Calculated properties

Task: estimate the r²SCAN result for HfPdPtAu [I-4m2].
Answer: plasma energy 4.76 eV, vF,rms 7.19 ×10⁵ m/s, figure of merit ρ0λ 16.1 ×10⁻¹⁶ Ω m², smallest intraband plasma frequency 4.36 eV, ωp,max 5.49 eV and resistivity–mean free path product along the best axis 12.2 ×10⁻¹⁶ Ω m²

Task: estimate the r2SCAN+U result for gillardite (Cu₃Ni(OH)₆Cl₂).
Answer: minimum O–H interatomic distance 0.98 angstrom, minimum Cu–O interatomic distance 1.98 angstrom, minimum Ni–O interatomic distance 2.08 angstrom and minimum H–Cl interatomic distance 2.09 angstrom

Q: What does r²SCAN give for Sc5CN4 [I4/m]?
A: The formation enthalpy is -1.76 eV/atom.

Task: estimate the r²SCAN result for Tm₃Pt₄ [R3̄, #148].
Answer: electronic density of states N(EF) with SO coupling 0.35 per eV per atom